Ti(N(CH3)2)2(HCl)(NH)Cl adsorbed on N/Ti-terminated TiN(100) by rev-vdW-DF2 -> nearest surface N distance from adsorbate Ti 1.97 Å, shortest adsorbate-surface Ti-Ti bond length 2.84 Å, nearest surface Ti distance from adsorbate N 2.00 Å, nearest surface Ti distance from adsorbate Cl 2.60 Å, largest Ti-N bond length inside the adsorbate 2.20 Å, carbon–nitrogen bond length in the adsorbate 1.47 Å